DFT results

Calculations on N at an O vacancy near the interface of amorphous Al2O3 with ZnO(11-20) (in the amorphous Al2O3, 0.5 Å away from interface 1) with HSE06 hybrid DFT (remark: one site in one model; not checked against measurements) yield an energy released on binding a free N atom, with the defect in charge state 0 both before and after of 5.72 eV.